DFT results

monoclinic Sr2P2O7 in C2/m
functional: PBEsol
mean Sr–neighbor distance (6 nearest neighbors): 2.491 Å